Task: estimate the PBE result for Li2 Nb2 O7 Pb1 [I4/mmm].
Answer: ΔHf -2.32 eV/atom

Q: What does SevenNet-0 (machine-learned potential) give for zinc blende Si₀.₅Ge₀.₅?
A: The ΔHf is -0.01 eV/atom.

Task: estimate the r2SCAN result for Ge1 O4 Y2 [I4/mmm].
Answer: ΔHf -2.43 eV/atom

Q: What does PET-OMAD-S (machine-learned potential) give for a 2D sheet of Mo1 Te4 Ti1?
A: The ΔHf is -0.37 eV/atom.

Task: estimate the PET-OMat-S (machine-learned potential) result for Cu3 Mo1 Ti2 [P3m1].
Answer: ΔHf 0.15 eV/atom

Task: estimate the PBE result for Cd2 Fe2 In1 Nd12 [I4/mmm].
Answer: ΔHf -0.10 eV/atom

Task: estimate the PBE result for C1 F5 Y3 [P6̄2m] (remark: doubtful: it includes the strain energy of another functional's geometry).
Answer: ΔHf -2.85 eV/atom

Task: estimate the PBE result for ordered Cd₀.₇₅Zn₀.₂₅O [P6̄m2].
Answer: ΔHf -1.05 eV/atom

Q: What does PBEsol give for ordered Ga₀.₅Al₀.₅As₀.₅Sb₀.₅ [R3m]?
A: The ΔHf is -0.18 eV/atom.

Task: estimate the r2SCAN result for Ge1 Mg1 O2 [P4/nmm] (remark: doubtful: it includes the strain energy of another functional's geometry).
Answer: ΔHf -1.76 eV/atom

Q: What does PBE give for Hg2AsI [P3m1]?
A: The ΔHf is -0.12 eV/atom.

Q: What does PBEsol give for B2 LiAg?
A: The ΔHf is -0.19 eV/atom.

Task: estimate the LAK result for Hg3 S5 Se1 Zn3 [P3m1] (remark: doubtful: it includes the strain energy of another functional's geometry).
Answer: ΔHf -0.50 eV/atom

Q: What does PBEsol give for GeSiO4 [Cmmm]?
A: The ΔHf is -2.28 eV/atom.

Task: estimate the PBE result for KLaHfZrO6 [I-4].
Answer: ΔHf -3.25 eV/atom

Q: What does PBEsol give for Ba3RhSbO7 [I4mm]?
A: The ΔHf is -2.09 eV/atom.